Calculated properties

crystal	symmetry	method	result
Ni6PdAl intermetallic	P4/mmm	r²SCAN	local magnetic moment on Pd 0.21 μB; local magnetic moment on Al -0.04 μB
MoNi5Pt6 intermetallic	Cmmm	r²SCAN	local magnetic moment on Mo -0.20 μB
KCu2MoCl8	P-1	r²SCAN+U+rVV10	local magnetic moment on Cu -0.35 μB; local magnetic moment on Mo 1.47 μB
Gd3CoAlS7 (gadolinium cobalt aluminum sulfide)	P6_3	r²SCAN	local magnetic moment on Co 2.43 μB
CuFeF6	R-3	r²SCAN+U	local magnetic moment on Cu -1.19 μB; local magnetic moment on Fe 4.01 μB; local magnetic moment on F -0.03 μB
CoNi2 intermetallic	Immm	r²SCAN	local magnetic moment on Co 2.03 μB; local magnetic moment on Ni 0.75 μB
Mn3Cr2Te8 (manganese chromium telluride)	P-3m1	r²SCAN+rVV10	local magnetic moment on Mn 3.94 μB
AgCuRuO4 (silver copper ruthenium oxide)	Imma	r²SCAN+U	local magnetic moment on Ag 0.09 μB; local magnetic moment on Cu -0.57 μB; local magnetic moment on Ru 1.48 μB